First-principles data

| Compound | System | Theory | Remark | C_Q(⁷¹Ga) [MHz] | ηQ |
|---|---|---|---|---|---|
| non-crystalline InGaZnO4 | Ga atom (bonded to 5 O; 3.80 Å from the defect) at an O vacancy holding one H (charge -1; as H on metal; the missing O was bonded to 1 In, 1 Ga and 1 Zn; nearest metals In at 1.9 Å, Ga at 2.1 Å, Zn at 2.1 Å, Ga at 2.8 Å and Ga at 3.2 Å) | r²SCAN | such values missed their lab check; a learned potential made the glass; it may ionize in a larger cell; metals trap two of the electrons, and in HSE06 such forms are almost never as stable as charge +1 | -17.8 | 0.71 |